According to DD-RSH-CAM with spin-orbit coupling, CsPbF3 in R3c has a calculated energy gap of 5.75 eV.